First-principles data

compound  space group  theory  remark  formation enthalpy [eV per atom]
Sc6AsP2Se3  C2/m, No. 12  PBEsol  -  -1.6
HgZrF6  R-3, No. 148  PET-MAD-S 1.6 (machine-learned potential)  doubtful: it relaxed to a cell whose proportions differ from the given one's by over 8%  -3.1